First-principles data

BiNbO4 [#15], start: r²SCAN, carriers: holes by G0W0@r²SCAN, with spin-orbit coupling where it matters, averaged at 300 K, over all directions => mean hole mass by G0W0 0.84 mₑ
Ba2HfTiO6 [#225] by G0W0@r²SCAN, with spin-orbit coupling where it matters, averaged at 300 K, over all directions => mean hole mass by G0W0 1.93 mₑ
GeSi3C4 [Pmc21] by G0W0@r²SCAN, with spin-orbit coupling where it matters, averaged at 300 K, over all directions => mean hole mass by G0W0 0.85 mₑ
Pb2CdGeTe4 [R-3m], start: r²SCAN, carriers: holes by G0W0@r²SCAN, with spin-orbit coupling where it matters, averaged at 300 K, over all directions => mean hole mass by G0W0 0.36 mₑ